Computed values

At the r²SCAN level, a (110)-oriented NiCoGeSi surface (Pmm2) (4.4 Å thick film) (remark: doubtful: the cells may differ in a second way, such as a distortion that only some of them made, so their differences needn't come from the stated change) shows a distance between the film's outermost nuclei of 2.659 Å.
According to r²SCAN, a (110)-oriented gallium(III) antimonide surface (8.6 Å thick film) has an electron affinity of 3.98 eV. When it is measured, the electron affinity is 4.06 eV (single crystal, (110) face, photoelectric threshold minus gap).
According to PBE+D3(BJ), a nanosheet of titanium disulphide (P-3m1) (3L) has a cleavage energy of 0.56 J/m².
At the GGA-PBEsol level, As at the C position in Ge5C (P-62m) (x_As = 25%) (remark: doubtful) shows a density of states within about 0.4 eV of the Fermi level of 0.185 states/eV per atom.